Computed values

At the SCAN+rVV10 level, InMnGe (I4mm, #107) shows an average DOS within approximately ±0.2 eV of the Fermi level of 0.617 states/eV per atom, an average Fermi velocity of 6.056 10⁵ m/s, a spin polarisation in the vicinity of the Fermi level of -50.13 % and a maximum local spin moment of 3.474 μ_B.
According to DFT (PBEsol), NiRu2Mo (P4/mmm, #123) (+1.6% [100] uniaxial strain) has an average DOS within approximately ±0.2 eV of the Fermi level of 0.696 states/eV per atom, an average Fermi velocity of 4.428 10⁵ m/s, a strain energy E_s of 3.280 meV atom⁻¹ and a σ (uniaxial, tension positive) of 5.157 GPa.
At the DFT (r2SCAN) level, Ni4Pt4Fe (I4/mmm, #139) (-2.4% [100] uniaxial strain) shows an average DOS within approximately ±0.2 eV of the Fermi level of 0.599 states/eV per atom, a spin polarisation in the vicinity of the Fermi level of -49.15 % and a maximum local spin moment of 3.270 μ_B.
According to AM05, La2MgN (P63/mmc, #194) (remark: doubtful) has an average DOS within approximately ±0.2 eV of the Fermi level of 0.863 states/eV per atom.